{"compound": "TaIr5", "space_group": "Cmmm", "system": "(100) surface, 7.7 Å film", "method": "DFT-HSE06", "computed VBM–CBM gap [eV]": 0.0}
{"compound": "MgCu2Zn10", "space_group": "P-1", "system": "neutral Zn vacancy (14-fold site), 26-atom cell, from the pure elements", "method": "DFT (LDA)", "remark": "doubtful: it includes the strain energy of another functional's geometry", "ΔE_f [eV]": 0.6}
{"compound": "trigonal Pb3Sn3S2Se4", "space_group": "P-3m1", "system": "(10-10) facet, 10.9 Å thick layer", "method": "DFT-r2SCAN", "surface energy [J/m^2]": 0.3}
{"compound": "trigonal LiRhSe2", "space_group": "P-3m1", "system": "(10-10) facet, 13.0 Å thick layer", "method": "DFT-r2SCAN", "VBM depth below vacuum [eV]": 5.5}